Calculated properties

At the PBE level, CdZn2O3 [#36] ((001) biaxial strain, ε = +2%) shows a calculated smallest direct gap of 0.310 eV.